PBEsol run on NaRhGa in P4/nmm finished: density = 5.322 g/cm^3, mean distance to the closest neighbouring atom = 2.633 Å, unit cell dimension a = 4.323 Å, unit-cell parameter c = 6.531 Å, average of the 9 shortest interatomic distances from the Na site = 3.159 Å
PBEsol run on MgLa2HfO6 in R-3 (remark: without LO-TO splitting) finished: top zone-centre optical mode = 707 cm^-1
r2SCAN+D3(BJ)-ATM run on Ba5MgS6 in C2/m finished: orientationally averaged effective hole mass (harmonic average) = 0.625 m_0
BEEF-vdW run on hexagonal nickel nitride, (10-10)-plane biaxial strain: +2.4% finished: average volume per atom = 10.3 Å3/atom